Calculated properties

compound  symmetry  case  functional  result
Y4AgZn  P4/mmm  -  rev-vdW-DF2  near-Fermi-level density of states (DOS, window half-width ≈ 0.2 eV) 1.423 states/eV per atom
GdCd2  P6/mmm  (11-20) surface plane, d_slab = 7.4 Å  HSE06  near-Fermi-level density of states (DOS, window half-width ≈ 0.2 eV) 0.686 states/eV per atom; near-E_F spin polarization 20.51 %; largest atomic spin magnetic moment 7.660 μ_B